Simulation summary

Compound, Space group, Functional, Remark, Result
I-Cu2WS4, I-42m, vdW-DF-cx, -, mass per unit volume 5.02 g/cm^3; energy relative to competing phases 78 meV per atom
tetragonal Y3Ni4B4C3, I4/mmm, "r²SCAN, for the best-conducting or the mean polarisation", above a zero of ε1 at 1.38 eV that is too damped to count, energy of the first plasmon for the polarisation of highest conductivity or averaged over polarisations 18.90 eV